We ran r²SCAN on face-centered cubic palladium and found that its unit cell dimension a is 3.908 angstrom. As measured, it has a = 3.891 Å (fcc).
We ran r2SCAN+D3(BJ) on Mo3NbS4Se4 (Cm) and found that its unit cell dimension a is 12.62 angstrom, its length of lattice vector b is 3.288 angstrom, its lattice constant c is 11.40 angstrom, its crystal density is 5.869 g/cm³, its average nearest-neighbour interatomic distance is 2.455 angstrom and its ∠(a, c) of the conventional cell is 99.17 °.